First-principles data

crystal, system, functional, transition-state Ir–O bond length for the bond being broken [Å], "imaginary frequency of the transition state (magnitude, rigid slab) [cm-1]", q_Bader(ads) at the TS [e], ZPE correction to the forward barrier [eV]
Ir(C2H4)(acac)* → Ir(C2H4)* + acac* on Ir(211), acac: acetylacetonate, rev-vdW-DF2, 2.83, 46, -0.32, 0.02